| crystal | symmetry | system | method | result |
|---|---|---|---|---|
| Cd1 I1 Sb1 Se2 | C2/m | - | r2SCAN+rVV10 | largest principal effective mass of holes 1.691 m_0; VB1–VB2 splitting at the VBM 0.14 eV; limited electron density-of-states effective mass 0.78 m_0 |
| lithium beryllium phosphide (LiBeP) | P4/nmm | - | r2SCAN+rVV10 | static relative permittivity 14.4 |
| La4 O4 Se3 | Amm2 | temperature: 300 | Boltzmann equation in PBEsol | directionally averaged lattice thermal conductivity κ_l at room temperature from the phonon BTE with PBEsol force constants 4.41 W m-1 K-1 |
| Ni3In2Se2 | R-3m | compare: mixture | PBE against the same mixture | PBE energy relative to the mixture of competing phases -14 meV per atom |